DFT results

SrLa8Ir4 (C2/m); DFT-r2SCAN; magnetization M: 0.00 Bohr magnetons per atom
Ti2Ta2NbC5 (R3m); DFT-r2SCAN; magnetization M: 0.00 Bohr magnetons per atom
Ni6O7 (P-1, #2); DFT-r2SCAN (remark: the magnetic order is undecided); magnetization M: 0.00 Bohr magnetons per atom
Ba2S4Th (Pbam, #55); DFT-r2SCAN; magnetization M: 0.00 Bohr magnetons per atom
IrNaSe2 (R-3m, #166); r2SCAN+rVV10; magnetization M: 0.00 Bohr magnetons per atom
PtRh2 (Pnma, #62); DFT-r2SCAN; magnetization M: 0.00 Bohr magnetons per atom
CKO3Tl (C2/m, #12); r2SCAN+rVV10; magnetization M: 0.00 Bohr magnetons per atom
Ga8AlGe3Br32 (C2/m); rev-vdW-DF2; magnetization M: 0.00 Bohr magnetons per atom
CaZnSiO4·H2O (Cc); DFT-PBEsol; magnetization M: 0.00 Bohr magnetons per atom
AuBi8Ga15P8 (C2, #5); r2SCAN+rVV10; magnetization M: 0.00 Bohr magnetons per atom
AgBiNa (P-6m2, #187); r2SCAN+rVV10; magnetization M: 0.00 Bohr magnetons per atom
Ba2CaO6Pd3 (Fmmm, #69); DFT-r2SCAN; magnetization M: 0.00 Bohr magnetons per atom
Ni4O8Sr (P-1, #2); r2SCAN+U; magnetization M: 0.00 Bohr magnetons per atom
IO4PSr2 (P21/c, #14); DFT-r2SCAN; magnetization M: 0.00 Bohr magnetons per atom
O4PbTi (P4/n, #85); r2SCAN+rVV10; magnetization M: 0.00 Bohr magnetons per atom
CsZr2I9 (P2/c); r2SCAN+rVV10; magnetization M: 0.00 Bohr magnetons per atom
Ba3O9SrTa2 (P-3m1, #164); DFT-r2SCAN; magnetization M: 0.00 Bohr magnetons per atom
Bi7Ge8TaTe20 (Cm, #8); r2SCAN+rVV10; magnetization M: 0.06 Bohr magnetons per atom
BaSi4O9 (P-6c2); DFT-r2SCAN; magnetization M: 0.00 Bohr magnetons per atom
wurtzite CdS (P63mc, #186); HSE06+D3; magnetization M: 0.00 Bohr magnetons per atom
Co2Ga3Ti3 (P-4m2, #115); DFT-r2SCAN; magnetization M: 0.13 Bohr magnetons per atom
NTaTi (P3m1, #156); r2SCAN+rVV10; magnetization M: 0.00 Bohr magnetons per atom
KSe2Yb (R-3m, #166); r2SCAN+rVV10; magnetization M: 0.00 Bohr magnetons per atom
Sc2Hf3N4 (P-3m1); DFT-r2SCAN; magnetization M: 0.00 Bohr magnetons per atom
CrNi6Zn (P4/mmm, #123); DFT-r2SCAN; magnetization M: 0.07 Bohr magnetons per atom
Cu2Se3Si (Cc, #9); r2SCAN+rVV10; magnetization M: 0.00 Bohr magnetons per atom
Al2Au5Cu5 (C2/m, #12); DFT-r2SCAN; magnetization M: 0.00 Bohr magnetons per atom
Sr2NdRuO6 (C2/m); r2SCAN+rVV10 (remark: 4f moments left out); magnetization M: 0.00 Bohr magnetons per atom
S5Ti (Cmcm, #63); rev-vdW-DF2; magnetization M: 0.00 Bohr magnetons per atom
As2SSc5 (Pnma, #62); r2SCAN+rVV10; magnetization M: 0.00 Bohr magnetons per atom
Na2O4SnZn (Pc, #7); r2SCAN+rVV10; magnetization M: 0.00 Bohr magnetons per atom
X1-La2O5Si; r2SCAN+rVV10; magnetization M: 0.00 Bohr magnetons per atom